{"compound": "NH2NH on Ru(0001) with 1.3 dmpd nm⁻² preadsorbed", "system": "1.59 nm² cell, dmpd: 2,4-dimethylpentadienyl", "method": "rev-vdW-DF2", "minimum bond length from adsorbed-species nitrogen to surface ruthenium [Å]": 2.11, "internal N-H bond length of the adsorbate [Å]": 1.03, "d(N–N) in the adsorbate [Å]": 1.45}